Computed values

CoNiF₄ (Cmmm, #65), (010) surface plane, 13.3 Å thick film
functional: PBE
net magnetic moment: 0.83 μB per atom